First-principles data

Within DFT (r2SCAN), rhombohedral Ba3Cr2S6 [R-3c, rhombohedral] is found to have an elastic shear modulus of 33 GPa and an elastic modulus (E) of 83 GPa. Within DFT (r2SCAN), the (310) surface of Ta2CrB2 [P4/mbm] (no spin) is found to have an electron work function of 4.45 eV. Within r2SCAN+U, monoclinic Li4GaCr3O8 [P2/m, monoclinic] is found to have a density ρ of 4.52 g/cc and an E_compound − E_competing phases of 12 meV per atom. Within r2SCAN+rVV10, CdZnSeS [R3m] is found to have a r2SCAN Boltzmann-transport lattice thermal conductivity κl along the best-conducting direction at 300 K of 5.34 W/m-K. Within DFT (r2SCAN), tetragonal YAg4Al2 [I4/mmm, tetragonal] is found to have a magnetization M of 0.00 μ_B/atom. Within DD-RSH-CAM, Tm3Sc2Al3O12 garnet (remark: 4f levels left out) is found to have a theoretical energy gap of 7.96 eV. Within r2SCAN+rVV10, Tb7Cu3Te12 [P1] is found to have an atomic volume of 30.7 Å3/atom. Within r2SCAN+rVV10, DyAlO3 perovskite is found to have an atomic volume of 10.1 Å3/atom. Within r2SCAN+rVV10, Sr2CuGaO3S [P4/nmm] is found to have a r2SCAN Boltzmann-transport lattice thermal conductivity κl along the best-conducting direction at 300 K of 4.03 W/m-K. hexagonal Fe3Co3Ga2B [P-62m, hexagonal] (double counting: fixed, bands: r2scan, kelvin: 600, wavelength: 5000) was studied in r2SCAN+DMFT at 600 K with a fixed double counting, where its PM-phase bandgap Eg in the DMFT calculation of optical spectra equals 0.0 eV, its DMFT-calculated reflectivity R at λ = 5000 nm equals 83 %, its DMFT-calculated linear absorption coefficient for 5000 nm light equals 27.1 per μm, its ∫σ_DMFT(ω)dω/∫σ_band(ω)dω for ħω below 0.5 eV equals 79 %, its DMFT solar absorptance of a flat surface equals 42.2 % and its T_vis of a 10 nm metal film from DMFT equals 28 %. tetragonal Ba2AgTeO6 [I4/m, tetragonal] was studied in DFT (r2SCAN), where its magnetization M equals 0.00 μ_B/atom. tetragonal Cu2GaBSe4 [I-4, tetragonal] was studied in strained cells' stresses (r2SCAN), where its longitudinal elastic stiffness given to AMSET equals 135 GPa.